| crystal | symmetry | functional | result | expt. |
|---|---|---|---|---|
| Zn2SnSiAs4 | I-4 | r2SCAN+rVV10 | calculated band gap 1.03 eV | - |
| ZnTa2O6 (zinc tantalate) | Pbcn | G0W0 with spin-orbit coupling | calculated band gap 5.95 eV | band gap 4.36 eV |
| WCo6Ge | Fm-3m | r²SCAN | net moment 0.00 μB/atom | - |
| MoMnCo2 | Fm-3m | r²SCAN | largest atomic moment 3.51 μB; magnetisation 1.55 T; size of the spin polarisation at Fermi level 28 %; lead of parallel spins over the best other order 110 meV per magnetic atom | - |